Formula & Space group & Method & Result & experiment \\
\hline
triclinic Cu1 F12 Ra2 V2 & P1 & r²SCAN+U & electron density of states mass 19 m_e; effective density of conduction states at 300 K 2.1e+21 per cm³; distance to the next conduction band of its spin 0.58 eV; hole density of states mass 30 m_e; effective density of valence states at 300 K 4e+21 per cm³; distance to the next valence band of its spin 0.13 eV & - \\
ScZrCuGa & F-43m & r2SCAN meta-GGA & permittivity at 633 nm (ε1) -0.33; permittivity at 633 nm (ε2) 17 & - \\
tetragonal Cl2 Cs2 N2 O6 Pb1 & I4_1/amd & r2SCAN meta-GGA & elastic constant (C11) 50.8 GPa; elastic constant (C12) 14.3 GPa; elastic constant (C13) 12.9 GPa; elastic constant (C33) 33.5 GPa; elastic constant (C44) 6.7 GPa; elastic constant (C66) 8.0 GPa & - \\
monoclinic Br1 Gd1 I1 & Pm & r²SCAN+rVV10 shifted to the HSE06 gap & calculated onset above band gap 0.01 eV; onset of direct absorption at 10 per μm 1.28 eV; direct absorption at 589 nm 15 per μm; efficiency of an ideal solar cell 0.5 μm thick by direct absorption 33.0 % & - \\
rhombohedral Au4 Mg2 Sc1 Y1 & R-3m & r2SCAN meta-GGA & field gradient Vzz (Mg) 0.45 ×10²¹ V/m²; field gradient's asymmetry (Mg) 0.00; quadrupole coupling size (Mg) 2.15 MHz; highest NQR line (Mg) 0.646 MHz & - \\
monoclinic F6 K1 Tl2 Tm1 & P2_1/c & r2SCAN meta-GGA & electron mass (at 2° from the normal to the ab plane) 0.50 m_e; electron mass (at 2° from a) 0.66 m_e; electron mass (along b) 0.69 m_e & - \\
rhombohedral As2 Ba1 Ni2 O8 & R-3 & r²SCAN+U & gap slope with pressure 20.0 meV/GPa; calculated gap slope with log volume -1.13 eV; calculated least direct gap slope with log volume -1.13 eV; log moment slope with log volume 0.00; hydrostatic bulk modulus 56.6 GPa & - \\
triclinic C10H7F3N2O2S & P-1 & r²SCAN + SOC & valence spin splitting 0.00 meV; valence spin splitting coefficient α 0.00 eV Å; conduction spin splitting 0.00 meV; conduction spin splitting coefficient α 0.00 eV Å & - \\
C10H8CdClN3S & P-1 & r²SCAN+rVV10 & bulk over shear modulus 3.07; longitudinal sound speed 3.41 km/s; transverse sound speed 1.62 km/s; mean sound speed 1.83 km/s; Debye temperature 241 K; minimum lattice thermal conductivity 0.73 W/(m K) & - \\
tetragonal B2 Mn5 V1 W2 & P4/mbm & r2SCAN meta-GGA & magnetic moment 0.29 μB per atom & - \\
LaCo2As2 & I4/mmm & r2SCAN meta-GGA & elastic constant (C11) 220 GPa; elastic constant (C12) 52.9 GPa; elastic constant (C13) 81.1 GPa; elastic constant (C33) 97.2 GPa; elastic constant (C44) 75.6 GPa; elastic constant (C66) 67.5 GPa & - \\
YSc2S4 & Cmcm & r2SCAN meta-GGA & elastic constant (C11) 178 GPa; elastic constant (C12) 59.3 GPa; elastic constant (C13) 52.1 GPa; elastic constant (C22) 136 GPa; elastic constant (C23) 61.4 GPa; elastic constant (C33) 142 GPa & - \\
tetragonal Ge1 Nb1 Rh5 & P4/mmm & r2SCAN meta-GGA & shear modulus 112 GPa; Young's modulus 291 GPa; Poisson ratio 0.29; density 10.8 g/cm³; hydrostatic bulk modulus 233 GPa; universal anisotropy index 0.36 & - \\
monoclinic Ge4 Y2 Zr3 & P2_1/c & r2SCAN meta-GGA & calculated band gap 0.00 eV & - \\
monoclinic F8 K2 Pb1 Sr1 & P2/m & r2SCAN meta-GGA & electrons per atom (filled shells, F 2p) 5.7; band centre from the valence band top (filled shells, F 2p) -1.75 eV & - \\
Fr2TlFeF6 & Fm-3m & r²SCAN+U & magnetic moment 0.00 μB per atom & - \\
monoclinic Cu4 Hf3 Zn2 & C2/m & r2SCAN meta-GGA & elastic constant (C11) 184 GPa; elastic constant (C12) 96.0 GPa; elastic constant (C13) 110 GPa; elastic constant (C22) 239 GPa; elastic constant (C23) 101 GPa; elastic constant (C33) 158 GPa & - \\
triclinic K4P4O12·2H2O & P-1 & r2SCAN meta-GGA & energy above hull 30 meV/atom; cohesive energy 4.66 eV/atom; density 2.30 g/cm³ & K4P4O12(H2O)2 (amorphous): density = 2.264 g/cm³ (287.65 K, listed as specific gravity) \\
orthorhombic P2 Pd4 Sr1 & Cmmm & r2SCAN meta-GGA & interband ε2 (0.5 eV) 68; interband ε2 (0.75 eV) 51; interband ε2 (1 eV) 31; interband ε2 (1.25 eV) 25; interband ε2 (1.5 eV) 16; interband ε2 (2 eV) 14 & - \\
orthorhombic Ca2 Ge1 In2 Sr1 & Cmcm & r2SCAN meta-GGA & shear modulus 25.8 GPa; Young's modulus 63.0 GPa; Poisson ratio 0.22; density 4.27 g/cm³; hydrostatic bulk modulus 36.9 GPa; universal anisotropy index 0.31 & - \\
Hf2Be17 & P63/mmc & r2SCAN meta-GGA & unscreened plasma energy of free electrons 4.21 eV; least unscreened plasma energy over polarisations 3.94 eV; lowest plasmon 18.89 eV; sunlight absorbed by an opaque piece 44 %; daylight through a 10 nm film 24 %; width of hyperbolic range 0.00 eV & - \\
orthorhombic Si3 Sr1 Y1 & Cmcm & r2SCAN meta-GGA & mean Bader charge (Sr) 1.29 e; mean Bader charge (Y) 1.53 e; mean Bader charge (Si) -0.94 e & - \\
tetragonal Hf1 Mn1 Rh1 Zr1 & P4mm & r2SCAN meta-GGA & nearest neighbours (Hf–Mn) 2.73 Å; nearest neighbours (Zr–Mn) 2.74 Å; nearest neighbours (Hf–Rh) 2.81 Å & - \\
monoclinic ordered InGa0.5Al0.5Se3 & C2/c & r²SCAN+rVV10 & mean Bader basin volume (In) 17.8 Å³; mean Bader basin volume (Ga) 14.5 Å³; mean Bader basin volume (Al) 6.2 Å³; mean Bader basin volume (Se) 33.6 Å³ & - \\
TcRu3 & P63/mmc & r2SCAN meta-GGA & states at the Fermi level 0.73 per eV per atom & - \\
triclinic F2 Li3 Mn1 O8 P2 V1 & P-1 & r²SCAN+U & field gradient Vzz (Mn) 3.89 ×10²¹ V/m²; field gradient's asymmetry (Mn) 0.55; quadrupole coupling size (Mn) 31.0 MHz; highest NQR line (Mn) 8.83 MHz; field gradient Vzz (V) 6.55 ×10²¹ V/m²; field gradient's asymmetry (V) 1 & - \\
monoclinic C13H12O2S2 & P2_1 & r²SCAN+rVV10 & electrons per atom (filled shells, S 3p) 3.8; band centre from the valence band top (filled shells, S 3p) -2.85 eV & - \\
tetragonal Au4 Hf1 Y1 & P4/mmm & r2SCAN meta-GGA & colour CIELAB (L*) 76; colour CIELAB (a*) 0.00; colour CIELAB (b*) 3; colour CIELAB (C*) 3 & - \\
tetragonal Cu2 La1 Mg6 & P4/mmm & r2SCAN meta-GGA & volume 21.8 Å³ per atom & - \\
YFeRuGe2 & I-4m2 & r2SCAN meta-GGA & electrons per atom (filled shells, Y 4d) 2.1; band centre from the Fermi level (filled shells, Y 4d) -2.83 eV; electrons per atom (filled shells, Fe 3d) 6.6; band centre from the Fermi level (filled shells, Fe 3d) -3.19 eV; electrons per atom (filled shells, Ru 4d) 7.5; band centre from the Fermi level (filled shells, Ru 4d) -2.58 eV & - \\
orthorhombic dicobalt phosphide & - & r2SCAN meta-GGA & sunlight absorbed by an opaque piece 47 %; daylight through a 10 nm film 20 %; mean interband ε2 from 800 to 2500 nm 33 & - \\
Fr4HgBi2 & R-3m & r²SCAN+rVV10 shifted to the HSE06 gap & refractive index at long wavelengths 2.65; electronic permittivity 7.02; refractive index at 589 nm 3.61; birefringence at long wavelengths 0.583; birefringence at 589 nm 1.980; onset of direct absorption at 1 per μm 1.46 eV & - \\